{"compound": "O atom loss from gaseous MoO2(NH2)2 to form MoO(NH2)2", "method": "CCSD(T)//ωB97X-D3(BJ)", "remark": "not checked against measurements; some of this molecule's thresholds have a large triples correction; a ground state's spin is unsure", "bond dissociation energy (BDE) at 0 K [eV]": 6.72}
{"compound": "InGaZnO4 with an amorphous structure", "system": "O atom (bonded to 1 In and 2 Ga; 2.82 Å from the defect) at an O vacancy holding one H (charge -1; as H on metal; the missing O was bonded to 3 In and 1 Zn; nearest metals In at 2.1 Å, Zn at 2.3 Å, In at 2.5 Å, In at 2.8 Å and Ga at 3.0 Å)", "method": "DFT-r2SCAN", "remark": "not checked against measurements; a learned potential made the glass; it may ionize in a larger cell; metals trap two of the electrons, and in HSE06 such forms are almost never as stable as charge +1; includes a lasting rearrangement of the glass; without the cell's charged background, about 0.2 eV higher per unit of positive charge; with the core hole its sign may differ", "initial-state contribution to the O 1s binding energy shift from the average over O atoms in the defect-free film [eV]": 0.25, "O 1s BE shift (initial state only, same atom, defective minus pristine) [eV]": 0.13}